{"formula": "zincite (zinc monoxide)", "case": "point defect Mn_Zn, charge +1, spin 2, about Cs symmetry, nucleus: Zn with 4 O at 1.95 to 2.00 Å, 3.32 Å from the atom with the most spin, mean of 2 alike", "xc": "HSE06", "remark": "the isotropic part lacks core polarization", "isotropic part of the zinc-67 hyperfine coupling [MHz]": 1.84, "⁶⁷Zn anisotropic hyperfine constant b (A∥ = a + 2b) [MHz]": 0.21}